* α-Al2O3 [R-3c], vacancy-magnesium pair (V_Al–Mg_Al), in its lowest form at each charge: HSE06 hybrid DFT (remark: the pair may not be bound; the supercell may bias an open shell's anisotropy; not checked against measurements) slope of the formation energy with tensile biaxial strain in the (001) plane (charge -3, Fermi level at the valence band top) -452 meV/%, slope of the formation energy with tensile strain under uniaxial stress along [100] (charge -3, Fermi level at the valence band top, minimum over orientations) -173 meV/%, slope of the formation energy with tensile strain under uniaxial stress along [100] (charge -3, Fermi level at the valence band top, maximum over orientations) -138 meV/%